First-principles data

orthorhombic Sr2Y2CuAgO8 (space group Amm2) | PBEsol+DMFT (remark: doubtful: the run may have ended in a false, metastable or unconverged electronic or spin state) | calculated VBM–CBM gap 0.4 eV
tetragonal Cu2GeP2 (space group I-42d) | PBEsol+D3(BJ) | calculated VBM–CBM gap 0.0 eV
monoclinic Mn2FePtNi8 (space group Cm), +1.6% biaxial strain in the (100) plane | r²SCAN | calculated VBM–CBM gap 0.0 eV
tetragonal HfRhPtZn (space group I-4m2) | r²SCAN | calculated VBM–CBM gap 0.0 eV
Mg2LaBiO6 (space group R3), R3 order with 25% unlike pairs | HSE06 | calculated VBM–CBM gap 3.2 eV
BaLa2CuS5 (space group I4/mcm) | PBEsol | calculated VBM–CBM gap 0.0 eV
rhombohedral Cd2ScBiO6 (space group R3) | GW (G₀W₀@r2SCAN) | calculated VBM–CBM gap 2.7 eV
B8N2AsP3Sb2 (space group C2) | HSE06 | calculated VBM–CBM gap 2.0 eV